Compound; Symmetry; Theory; Result
La2Rh4Sn3Sb; P-4m2; r2SCAN; "electrons per atom (filled shells, Sn 5s) 1.3; band centre from the Fermi level (filled shells, Sn 5s) -7.94 eV; electrons per atom (filled shells, Sn 5p) 2.6; band centre from the Fermi level (filled shells, Sn 5p) -3.07 eV; electrons per atom (filled shells, Sb 5s) 1.5; band centre from the Fermi level (filled shells, Sb 5s) -10.24 eV"
SrFePtO6; P312, #149; r2SCAN; "gap slope with pressure -2.5 meV/GPa; computed gap slope with log volume 0.25 eV; computed least direct gap slope with log volume 0.02 eV; log moment slope with log volume 0.27; hydrostatic bulk modulus 102 GPa"
NiNF; P-3m1, #164; r²SCAN+rVV10; "mean Bader charge (Ni) 1.26 e; mean Bader charge (N) -0.56 e; mean Bader charge (F) -0.71 e"
Ba6Os2ON6; R-3, #148; r2SCAN; "resistivity times mean free path along worst axis 192 ×10⁻¹⁶ Ω m²; spin polarisation of current 100 %"
BaSrIn2; P4/mmm; r2SCAN; "reflectance (450 nm) 58 %; reflectance (550 nm) 59 %; reflectance (633 nm) 55 %; reflectance (650 nm) 56 %"
Ti8Si2C3N3; P-3m1, #164; r2SCAN; "nearest neighbours (Ti–C) 2.08 Å; nearest neighbours (Ti–N) 2.09 Å; nearest neighbours (Ti–Si) 2.67 Å"
C6H4Cl2N2NiS; Pmma, #51; r²SCAN+rVV10; "mean Bader charge (Ni) 1.18 e; mean Bader charge (C) 0.16 e; mean Bader charge (N) -1.37 e; mean Bader charge (H) 0.09 e; mean Bader charge (S) 1.49 e; mean Bader charge (Cl) -0.63 e"
Sc2MgPd4Al; R-3m, #166; r2SCAN; "field gradient Vzz (Sc) 0.08 ×10²¹ V/m²; field gradient's asymmetry (Sc) 0.00; quadrupole coupling size (Sc) 0.409 MHz; highest NQR line (Sc) 0.088 MHz; field gradient Vzz (Mg) 0.13 ×10²¹ V/m²; field gradient's asymmetry (Mg) 0.00"
TiMnCo2Ir2In2; P-4m2, #115; r2SCAN; "site moments (Ti) -0.42 μB; site moments (Mn) 3.66 μB; site moments (Co) 1.43 μB; site moments (Ir) 0.06 μB"
Sn2TeSe; Pmc21, #26; r²SCAN+rVV10; "mean Bader charge (Sn) 0.76 e; mean Bader charge (Te) -0.66 e; mean Bader charge (Se) -0.86 e"
Sn3GeO5; P21; r²SCAN + spin-orbit coupling; "valence spin splitting 0.00 meV; valence spin splitting coefficient α 0.07 eV Å; conduction spin splitting 20 meV"
La2MgZn6; P-3m1, #164; r2SCAN; "states at the Fermi level per eV per atom of its element (La 5d) 1.56; states at the Fermi level per eV per atom of its element (La 4f) 0.13; states at the Fermi level per eV per atom of its element (Zn 3d) 0.009"